Calculated properties

orthorhombic CoNiH2 (space group #51) by DFT (r2SCAN) -> net spin moment 0.00 μB per atom
Ba7Ru8O24 (space group Pm-3m), (100) surface by DFT (r2SCAN) -> surface energy per unit area 0.98 J m-2